DFT results

Task: estimate the r2SCAN+D3(BJ) result for rhombohedral LaAlO3 (space group R-3c).
Answer: heat of formation -3.7 eV/atom
In experiments on it, the formation enthalpy is -1801.6 kJ/mol (perovskite, 298 K).